First-principles data

| formula | space group | system | theory | remark | result |
|---|---|---|---|---|---|
| β1-Cu3Al | Fm-3m | - | HISS | - | DOS near E_F (about ±0.4 eV) 0.207 states/eV per atom |
| Pt2Cu2Al | R-3m | - | HSEsol | - | DOS near E_F (about ±0.4 eV) 0.425 states/eV per atom |
| NbIr | P4/mmm | manganese incorporated on the niobium sublattice (Mn_Nb), 1 out of 16 | HSE06 | - | DOS near E_F (about ±0.4 eV) 0.518 states/eV per atom |
| BaMg6Ga4 | P-6m2 | neutral gallium vacancy defect (Vac_Ga) (8-fold site), cell size N_atoms = 33 | r²SCAN+SOC | - | DOS near E_F (about ±0.4 eV) 0.311 states/eV per atom |
| Zr2CoNi | P21/m | - | PBEsol | - | DOS near E_F (about ±0.4 eV) 0.808 states/eV per atom |
| WGe2 | I4/mmm | - | r²SCAN+SOC | - | DOS near E_F (about ±0.4 eV) 0.231 states/eV per atom |
| Mn3FeAu8Zn4 | Pm-3m | - | MS2 | - | DOS near E_F (about ±0.4 eV) 0.412 states/eV per atom; spin polarization near the Fermi level -31.28 %; largest on-site spin moment 3.858 Bohr magnetons |
| Sr2AuAg3Al4 | P-4m2 | neutral aluminum vacancy defect (Vac_Al) (site 1 of 3), cell size N_atoms = 30 | PBEsol | - | DOS near E_F (about ±0.4 eV) 0.505 states/eV per atom |
| Mg2YSnN | P4/mmm | - | HSE06 | - | DOS near E_F (about ±0.4 eV) 0.053 states/eV per atom |
| Sr3LaTaAl3O12 | Amm2 | tin incorporated on the aluminum sublattice (Sn_Al) (site 2 of 2), 1 out of 6 | HISS | - | DOS near E_F (about ±0.4 eV) 0.225 states/eV per atom |
| ScPd5In4 | P4/mmm | neutral indium antisite on the scandium site (In_Sc), cell size N_atoms = 40 | r2SCAN | - | DOS near E_F (about ±0.4 eV) 0.359 states/eV per atom |
| SrRuFeGe2 | I-4m2 | - | r2SCAN | - | DOS near E_F (about ±0.4 eV) 0.518 states/eV per atom; spin polarization near the Fermi level -26.10 %; largest on-site spin moment 2.337 Bohr magnetons |
| Rh3Ni | I4/mmm | neutral rhodium antisite on the nickel site (Rh_Ni), cell size N_atoms = 32 | PBEsol | - | DOS near E_F (about ±0.4 eV) 1.472 states/eV per atom; total spin magnetic moment of the cell 0.001 Bohr magnetons; largest on-site spin moment 0.000 Bohr magnetons |
| Y3Pt2Ni | P21/m | strontium incorporated on the yttrium sublattice (Sr_Y) (next to 1 Ni and 6 Pt), 1 out of 12 | r²SCAN+SOC | - | DOS near E_F (about ±0.4 eV) 0.607 states/eV per atom |
| Ca5Mg4Al | P4/mmm | neutral calcium vacancy defect (Vac_Ca) (site 1 of 3), cell size N_atoms = 40 | r2SCAN | - | DOS near E_F (about ±0.4 eV) 0.708 states/eV per atom |
| MgCuIn4 | I4/mcm | neutral copper vacancy defect (Vac_Cu), cell size N_atoms = 24 | HSE06 | - | DOS near E_F (about ±0.4 eV) 0.301 states/eV per atom |
| TiPdNiSn | F-43m | - | HISS | - | DOS near E_F (about ±0.4 eV) 0.382 states/eV per atom |
| Pt2AgCuAl4 | Pmm2 | Ge substituting for Al (site 4 of 4), 1 in 16 | WC | - | DOS near E_F (about ±0.4 eV) 0.291 states/eV per atom |
| Hf4SiN3 | P63/mmc | neutral helium interstitial (He_i), cell size N_atoms = 64 | PBEsol | - | DOS near E_F (about ±0.4 eV) 0.350 states/eV per atom |
| Pt2Ga2Al | P-3m1 | silicon incorporated on the gallium sublattice (Si_Ga), 1 out of 18 | HSE06 | - | DOS near E_F (about ±0.4 eV) 0.161 states/eV per atom |
| Y2ScGa2 | P4/mbm | mercury incorporated on the gallium sublattice (Hg_Ga), 1 out of 12 | BEEF-vdW | - | DOS near E_F (about ±0.4 eV) 1.084 states/eV per atom |
| W3Ag | Pm-3m | neutral tungsten vacancy defect (Vac_W), cell size N_atoms = 32 | r2SCAN | - | DOS near E_F (about ±0.4 eV) 0.590 states/eV per atom |
| NbAu4 | I4/m | - | PBEsol | doubtful: the average over energy may be far from the value at the Fermi level itself, and can even change the other way | DOS near E_F (about ±0.4 eV) 0.764 states/eV per atom |
| Ti3NbGe5Si3 | P2 | neutral germanium vacancy defect (Vac_Ge) (next to 8 Ge, 2 Nb, 1 Si and 3 Ti), cell size N_atoms = 36 | HSE06 | - | DOS near E_F (about ±0.4 eV) 0.309 states/eV per atom |
| Pd6AgSb | P4/mmm | cadmium incorporated on the silver sublattice (Cd_Ag), 1 out of 4 | r2SCAN | - | DOS near E_F (about ±0.4 eV) 0.719 states/eV per atom |
| Hf2Zr2Al3 | P6/mmm | niobium incorporated on the zirconium sublattice (Nb_Zr), 1 out of 12 | HISS | - | DOS near E_F (about ±0.4 eV) 0.376 states/eV per atom |
| Ag12In3Au | Fmm2 | - | PBEsol | - | DOS near E_F (about ±0.4 eV) 0.285 states/eV per atom; ΔE_mix vs. Pmmn Ag3In and Pmmn Ag3Au -2.358 meV/atom |
| CaIr2Si | I41/amd | Ge substituting for Si, 1 in 8 | PBEsol | - | DOS near E_F (about ±0.4 eV) 0.472 states/eV per atom |
| MgLaNi2P2 | P-3m1 | aluminum incorporated on the magnesium sublattice (Al_Mg), 1 out of 4 | HISS | - | DOS near E_F (about ±0.4 eV) 0.281 states/eV per atom |
| Ca4Ag3Ge | R-3m | - | r2SCAN | - | DOS near E_F (about ±0.4 eV) 0.415 states/eV per atom |
| CaPt3P | I4mm | neutral interstitial calcium (Ca_i), cell size N_atoms = 25 | TM | - | DOS near E_F (about ±0.4 eV) 0.378 states/eV per atom |
| YCu2Zn3 | P6/mmm | platinum incorporated on the copper sublattice (Pt_Cu), 1 out of 12 | HSE12s | - | DOS near E_F (about ±0.4 eV) 0.411 states/eV per atom |